[PBEsol] Pt2Mo-type VNi2 (Immm): density of states N(E) averaged over approximately EF ± 0.2 eV = 0.904 states/eV per atom, mean magnitude of the group velocity on the Fermi surface = 3.321 10⁵ m/s
[r²SCAN+rVV10] TiWC2 (R-3m), (11-20) slab, 9.1 Å film: density of states N(E) averaged over approximately EF ± 0.2 eV = 0.330 states/eV per atom
[r2SCAN] MgAl (R-3m), (11-20) slab, 9.2 Å film: density of states N(E) averaged over approximately EF ± 0.2 eV = 0.373 states/eV per atom
[r2SCAN] Zr2TiN3 (I4/mmm): density of states N(E) averaged over approximately EF ± 0.2 eV = 0.368 states/eV per atom